Calculated properties

formula	symmetry	theory	net magnetic moment [μB per atom]
Ga2Cu2ZrHf	P-6m2, no. 187	r²SCAN	0.0